First-principles data

* monoclinic ZrO2, Nb_Zr–F_O center, charge 0, spin 1, on the O site with 3 Zr at a mean 2.09 Å, about C1 symmetry, nucleus: Zr with 7 O at 2.06 to 2.27 Å, 3.38 Å from the atom with the most spin: HSE06 (remark: hardly checked against measurements for such a metal; the isotropic part lacks core polarization) anisotropic component (A∥ − A_iso)/2 of the ⁹¹Zr hyperfine tensor 0.24 MHz
* HfZrO4 (space group Pc), N on O's site next to W on Hf's site, polar orthorhombic phase, Hf and Zr in alternate (001) planes, charge -1, spin 1, on the O site with 2 Hf and 2 Zr at a mean 2.19 Å, about C1 symmetry, nucleus: Zr with 7 O at 2.04 to 2.25 Å, 3.44 Å from the atom with the most spin: DD-PBE0 on HSE06 geometries (remark: hardly checked against measurements for such a metal; the isotropic part lacks core polarization) anisotropic component (A∥ − A_iso)/2 of the ⁹¹Zr hyperfine tensor -0.29 MHz
* monoclinic HfO2 (space group P21/c, no. 14), V_O–Zr_Hf center, charge -1, spin 1/2, on the O site with 4 Hf at a mean 2.20 Å, about C1 symmetry, nucleus: Zr with 6 O at 2.12 to 2.28 Å, part of the defect and with the most spin: DD-PBE0 on HSE06 geometries (remark: hardly checked against measurements for such a metal; the orbital term is left out, and may be large; the isotropic part lacks core polarization) anisotropic component (A∥ − A_iso)/2 of the ⁹¹Zr hyperfine tensor -11.3 MHz
* alpha-Al2O3, H_i–Zr_Al center, charge -1, spin 1/2, about C1 symmetry, nucleus: Zr with 1 H at 1.77 Å and 6 O at 2.07 to 2.22 Å, part of the defect and with the most spin: r2SCAN on HSE06 geometries (remark: hardly checked against measurements for such a metal; the orbital term is left out, and may be large; the isotropic part lacks core polarization; in a test radical the isotropic part was over 25% off the all-electron value) anisotropic component (A∥ − A_iso)/2 of the ⁹¹Zr hyperfine tensor 23.1 MHz